Task: estimate the PBE0@PBE result for GeSi5N8 (space group I-4).
Answer: calculated largest eigenvalue gap in the neighborhood of the Fermi level 5.891 eV and calculated highest occupied to lowest unoccupied eigenvalue gap 5.891 eV

Task: estimate the GGA-PBEsol result for InGaAl2N4 (space group I-4).
Answer: calculated largest eigenvalue gap in the neighborhood of the Fermi level 1.921 eV and calculated highest occupied to lowest unoccupied eigenvalue gap 1.921 eV

Task: estimate the PBE0+D3(BJ) result for a P substitutional on Se in InGa3SeS3 (space group P3m1) (1 in 4) (remark: doubtful).
Answer: calculated largest eigenvalue gap in the neighborhood of the Fermi level 1.469 eV, total magnetization of the cell 0.500 μB and largest local magnetic moment (spin contribution) 0.137 μB

Q: What does GGA-PBE give for a Ga substitutional on Si (site 3 of 6) in Ge2Si3 (space group Cm) (1 in 18)?
A: The calculated largest eigenvalue gap in the neighborhood of the Fermi level is 0.478 eV and the calculated highest occupied to lowest unoccupied eigenvalue gap is 0.000 eV.

Q: What does HSE06@PBE give for the neutral O vacancy (2-fold site) in HfSnSi2O8 (space group I-4m2) (36-atom cell) (remark: doubtful)?
A: The calculated largest eigenvalue gap in the neighborhood of the Fermi level is 2.196 eV.

Task: estimate the HSE06@PBE result for an In substitutional on Bi in a sheet of BiSbTe3 (1 in 4) (remark: doubtful).
Answer: calculated largest eigenvalue gap in the neighborhood of the Fermi level 0.861 eV

Q: What does HSE06 give for the neutral Te vacancy in wurtzite MgTe (36-atom cell)?
A: The calculated largest eigenvalue gap in the neighborhood of the Fermi level is 1.989 eV and the calculated highest occupied to lowest unoccupied eigenvalue gap is 1.989 eV.
In experiments on undoped MgTe (β, wurtzite, P63mc), the band gap is 3.49 eV (direct).

Q: What does HSE06@PBE give for the neutral S vacancy in β-NaS (32-atom cell)?
A: The calculated largest eigenvalue gap in the neighborhood of the Fermi level is 2.474 eV and the calculated highest occupied to lowest unoccupied eigenvalue gap is 2.474 eV.

Task: estimate the r²SCAN+D4 result for a neutral Te vacancy (site 2 of 3) in In4Te5S (space group Cm) (30-atom cell).
Answer: calculated largest eigenvalue gap in the neighborhood of the Fermi level 0.814 eV and calculated highest occupied to lowest unoccupied eigenvalue gap 0.814 eV

Task: estimate the GGA-PBEsol result for Ba3Hf2TiO9 (space group P-3m1).
Answer: calculated largest eigenvalue gap in the neighborhood of the Fermi level 2.586 eV and calculated highest occupied to lowest unoccupied eigenvalue gap 2.586 eV

Task: estimate the HSE06 result for a Cd substitutional on In in a sheet of InGaSe2 (25% Cd).
Answer: calculated largest eigenvalue gap in the neighborhood of the Fermi level 1.370 eV, calculated highest occupied to lowest unoccupied eigenvalue gap 0.498 eV, total magnetization of the cell 1 μB and largest local magnetic moment (spin contribution) 0.138 μB

Q: What does LDA give for neutral P on the Ga site in zincblende GaP (32-atom cell)?
A: The calculated largest eigenvalue gap in the neighborhood of the Fermi level is 0.513 eV and the calculated highest occupied to lowest unoccupied eigenvalue gap is 0.133 eV.
As measured, undoped GaP (zinc-blende, F-43m) has a band gap of 2.3 eV (indirect).

Task: estimate the vdW-DF-cx result for Zn5S4Se (space group I-4).
Answer: calculated largest eigenvalue gap in the neighborhood of the Fermi level 1.975 eV and calculated highest occupied to lowest unoccupied eigenvalue gap 1.975 eV

Q: What does HSE06@PBE give for N substituting for O (site 1 of 5) in TaNbO5 (space group Pmc21) (5% N) (remark: doubtful)?
A: The calculated largest eigenvalue gap in the neighborhood of the Fermi level is 2.569 eV.

Task: estimate the mBJ result for a C substitutional on N (4-fold site) in AlB2N3 (space group Imm2) (1 in 15) (remark: doubtful).
Answer: calculated largest eigenvalue gap in the neighborhood of the Fermi level 2.259 eV

Task: estimate the HSE06 result for a P substitutional on C in 3C-GeC (1 in 16).
Answer: calculated largest eigenvalue gap in the neighborhood of the Fermi level 1.563 eV and calculated highest occupied to lowest unoccupied eigenvalue gap 0.000 eV